First-principles data

| compound | space group | system | theory | remark | result |
|---|---|---|---|---|---|
| InAl2N2As | Cm | - | DFT-LDA | - | density of states N(E) averaged over approximately EF ± 0.4 eV 0.061 states/eV per atom |
| In2GeSTe2 | P3m1, trigonal | neutral tellurium vacancy (next to 6 In), 24-atom cell | DFT (PBEsol) | - | density of states N(E) averaged over approximately EF ± 0.4 eV 0.353 states/eV per atom |
| BaSr5N3H3 | P31m, trigonal | - | TM | doubtful | hole effective mass (harmonic mean over directions) 2.648 m_0 |
| MgPSe3 | R-3, rhombohedral | freestanding sheet, 3 layers | DFT-LDA | - | ionization potential (IP) 6.14 eV |
| PdNiAuIn2 | P3m1 | - | vdW-DF-C09 | - | density of states N(E) averaged over approximately EF ± 0.2 eV 0.485 states/eV per atom |
| MgAl2Se4 | R-3m | sheet, 2 layers | r2SCAN+D4 | - | hole effective mass (harmonic mean over directions) 0.596 m_0 |
| RbHgBiBr6 | P312, trigonal | neutral fluorine interstitial defect, 27-atom cell | SCAN+rVV10 | - | net spin magnetization integrated over the cell 1 μB; largest local magnetic moment (spin contribution) 0.278 μB |
| HfPt3Se6Te2 | P3m1, trigonal | - | HISS | - | density of states N(E) averaged over approximately EF ± 0.4 eV 0.129 states/eV per atom |
| ZnWO4 | P2/c, monoclinic | palladium-for-zinc substitution, 1 in 4 | r2SCAN+rVV10 | - | net spin magnetization integrated over the cell 2 μB; largest local magnetic moment (spin contribution) 1.311 μB |
| Fe2Si | P-3m1 | - | SCAN+rVV10 | doubtful | density of states N(E) averaged over approximately EF ± 0.4 eV 0.345 states/eV per atom; DOS spin polarization near EF 37.13 %; largest local magnetic moment (spin contribution) 2.759 μB |
| fluorite-type AmO2 | - | - | M06-SX | - | largest local magnetic moment (spin contribution) 5.197 μB |
| Cs4F3Br | Pmmm | - | DFT-LDA | - | cell volume per atom 29.4 Å^3/atom |